Formula, System, Method, Remark, Result
fluorinated wurtzite ZnO (10-10) surface with an F coverage of 11.9 nm⁻², "ligand transfer F* + BBr3 → Br* + BFBr2, which hands Br to a top Zn atom (originally bonded to 4 F and 1 O), surface unit cell of 1.34 nm²", HSE06-D3(BJ)//r2SCAN+rVV10, "not checked against measurements; the surface is metastable, as it has a lower form", "pre-reaction adsorption energy, negative for a bound state -1.30 eV; energy of the separated products relative to the separated reactants -1.47 eV; reaction energy from the separated reactants to the adsorbed products, before desorption -2.51 eV; E_des(product) 1.05 eV"
"Si(111), with one F on each top Si atom", "etch step (*Si)3SiF + H2O(g) → (*Si)2SiF(OH) + *SiH (H2O breaking the Si-Si back bond), 1.15 nm² cell", rev-vdW-DF2//r2SCAN+rVV10, not checked against measurements, pre-reaction adsorption energy (negative = favorable) -0.22 eV; energy of the product state with respect to the non-interacting reactants -0.23 eV
"diamond(111), with one H on each top C atom", "reaction C-H* + Hf(NMe2)4 → C-Hf(NMe2)3* + HNMe2 (ligand exchange on a hydrogen-ended surface), surface cell area 0.88 nm²", rev-vdW-DF2//r2SCAN+rVV10, not checked against measurements; crowded by its periodic images, "adsorption energy prior to reaction, negative for binding -0.63 eV"
hydroxylated α-cristobalite SiO2(101) with 4.9 single silanols per nm², "reaction OH* + EtSH → SEt* + H2O (surface group's replacement), surface cell area 1.63 nm²", HSE06-D3(BJ)//r2SCAN+rVV10, not checked against measurements, "adsorption energy prior to reaction, negative for binding -0.69 eV; reaction energy with both reactants and products at infinite separation 0.25 eV; reaction energy from separated reactants to separated products, best site found 0.18 eV; reaction energy from separated reactants to adsorbed products, before desorption -0.27 eV; energy required to desorb the gaseous product 0.52 eV"
"NH2- and H-covered GaN(10-10), each outermost Ga bearing one NH2 and each outermost N one H", "reaction N-GaMe2* + H → N-GaMe* + CH4 (ligand's removal by a hydrogen atom; following N-H* + GaMe3 → N-GaMe2* + CH4; the grafted Ga is bonded to one N and one NH2 of the surface), surface cell area 0.99 nm²", RPBE//r2SCAN+rVV10, not checked against measurements; that state lies past the path's highest saddle, "adsorption energy prior to reaction, negative for binding 0.07 eV"
Si0.5Ge0.5(100)-(2×1) with its dimer atoms each bearing one H, "etch step (*Si)2(*SiH)GeF + HF(g) → (*Si)2GeF2 + *SiH2 (HF breaking the Ge-Si dimer bond), initial bond lengths at one Ge site: Ge–F 1.76 Å, Ge–Si 2.40, 2.41, 2.45 Å, cell area 1.22 nm²", ωB97M-V//r2SCAN+rVV10, not checked against measurements; one random arrangement of the alloy, "pre-reaction adsorption energy, negative for a bound state -0.46 eV; reaction energy ΔEr from the isolated reactants to the product -0.80 eV"
(2×1) phase of Cl-covered Ge(001), "reaction GeH4(g) + Cl* → H* + GeH3Cl(g) (exchange with a surface group; the two bonds swap partners) at a surface Ge atom, surface cell area 2.56 nm²", rev-vdW-DF2//r2SCAN+rVV10, not checked against measurements, "adsorption energy prior to reaction, negative for binding -0.11 eV; reaction energy with both reactants and products at infinite separation 0.06 eV; reaction energy from separated reactants to adsorbed products, before desorption -0.11 eV; energy required to desorb the gaseous product 0.17 eV"
fluorinated α-Al2O3(0001) with 10.2×10¹⁴ F/cm², "ligand transfer F* + SiHCl(CH3)2 → Cl* + SiHF(CH3)2, which hands Cl to a top Al atom (originally bonded to 2 O and 2 F), surface unit cell of 1.37 nm²", HSE06-D3(BJ)//r2SCAN+rVV10, not checked against measurements; the starting site has a lower form, "pre-reaction adsorption energy, negative for a bound state -0.77 eV; energy of the separated products relative to the separated reactants -0.22 eV; reaction energy from the separated reactants to the adsorbed products, before desorption -0.88 eV; E_des(product) 0.66 eV"
β-Si3N4(0001) passivated by 6.0 NH2 and 6.0 NH per nm², "etch step (*N)Si(OH)3 + H2O(g) → *NH + Si(OH)4(g) (H2O breaking the last Si-N back bond; once the site has reacted with 2 H2O), surface unit cell of 1.50 nm²", HSE06-D3(BJ)//r2SCAN+rVV10, not checked against measurements, "pre-reaction adsorption energy, negative for a bound state -0.53 eV; energy of the separated products relative to the separated reactants 0.02 eV; reaction energy from the separated reactants to the adsorbed products, before desorption -1.22 eV; E_des(product) 1.24 eV"
amorphous InGaZnO4 with 6.9 OH/nm², "reaction O-Si(OEt)3* + H2O → O-Si(OH)(OEt)2* + EtOH (co-reactant's ligand exchange; following O-H* + Si(OEt)4 → O-Si(OEt)3* + EtOH; the grafted Si is bonded to one O of the surface), surface cell area 1.16 nm²", ωB97M-V//r2SCAN+rVV10, not checked against measurements; one patch of a glass that a learned potential made, "adsorption energy prior to reaction, negative for binding -0.93 eV; reaction energy with both reactants and products at infinite separation 0.25 eV; reaction energy from separated reactants to separated products, best site found 0.15 eV; reaction energy from separated reactants to adsorbed products, before desorption -0.50 eV; energy required to desorb the gaseous product 0.74 eV"
H-covered 4H-SiC(11-20), "reaction SiHCl(g) + H* → SiH2Cl* (insertion in a surface bond) at a surface Si atom, 1.07 nm² cell", ωB97M-V//r2SCAN+rVV10, not checked against measurements, "adsorption energy prior to reaction, negative for binding -0.67 eV; overall reaction energy, from the separated reactants to the product -1.91 eV"
uncovered monoclinic HfO2 (-111), "etch step PF3(g) → F (on 1 Hf) + PF2 (on 2 Hf and 1 O) (PF3 breaking its P-F bond), surface unit cell of 1.31 nm²", RPBE//r2SCAN+rVV10, not checked against measurements; the path starts from an adduct, "pre-reaction adsorption energy, negative for a bound state 0.04 eV"